Computed values

Compound & Space group & Case & Functional & Remark & Result \\
\hline
Heusler MnRu$_2$Si & - & - & MACE-MPA-0 (machine-learned potential) & not the ground state & volume 13.0 Å³ per atom \\
1T-hafnium disulfide & - & [1-100]–[11-20] shear strain: +1.12% & PBE+D3(BJ) & - & mean distance to the nearest neighbour 2.531 Å; shortest distance from Hf to its first shell of neighbours 2.531 Å; longest distance from Hf to its first shell of neighbours 2.540 Å \\
Ge$_2$Sc$_2$Te$_5$ & P-3m1 & - & B3LYP & - & theoretical smallest direct gap 1.540 eV \\
GaSbSe$_2$Te & - & isolated sheet & GGA-PBEsol & without LO-TO splitting & top optical phonon 221 cm⁻¹ \\
tungsten manganese boride W$_3$Mn$_3$B$_4$ & Amm2 & uniaxially strained by +2% along [001] & GGA-PBEsol & - & lattice constant a 3.117 Å; lattice constant b 8.015 Å; lattice constant c 8.073 Å; density 12.51 g/cm³; mean distance to the nearest neighbour 2.103 Å; shortest distance from W to its first shell of neighbours 2.296 Å \\
Mg6SnZnSe8 & C2/m & -1% biaxial strain in the (001) plane & GGA-PBE & - & volume 21.4 Å³ per atom \\
tantalum niobium sulfide TaNbS$_5$ & Amm2 & - & PET-OMat-S (machine-learned potential) & - & lowest optical phonon at the zone centre (negative if imaginary) -157.3 cm⁻¹ \\
magnesium thallium hydride MgTlH$_3$ & Pm-3m & +2% (110) biaxial strain & GGA-PBE & - & energy relative to the unstrained cell 2.602 meV/atom; mean in-plane stress, positive in tension 1.703 GPa \\
scandium indium nitride Sc$_2$InN$_3$ & P-3m1 & - & GGA-PBEsol & - & volume 11.6 Å³ per atom \\
Li$_2$LaIn intermetallic & Fm-3m & - & PET-OMat-S (machine-learned potential) & - & volume 22.6 Å³ per atom \\
calcium zirconium titanium oxide Ca$_2$ZrTiO$_6$ & R3m & - & GGA-PBE & - & theoretical smallest direct gap 2.925 eV \\
α-germanium nitride & - & - & PET-OMat-S+D3(BJ) (machine-learned potential) & - & volume 12.5 Å³ per atom \\
NbTi2Si2Ge & P2/m & +4.5% biaxial strain in the (001) plane, other dimensions held & r²SCAN & - & mean distance to the nearest neighbour 2.658 Å; shortest distance from Si to its first shell of neighbours 2.634 Å; longest distance from Si to its first shell of neighbours 3.214 Å \\
zirconium molybdenum nitride ZrMoN$_2$ & P-3m1 & at 5 gigapascals & GGA-PBEsol & - & change in volume -1.606 % \\
gallium aluminum antimonide GaAlSb$_2$ & Pmc2$_1$ & - & AM05 & - & hole mass (harmonic mean over directions) 0.113 m_e \\
CsAu3O2 & P-3m1 & -0.75% biaxial strain in the (10-10) plane & TPSS & - & hole mass (harmonic mean over directions) 0.623 m_e \\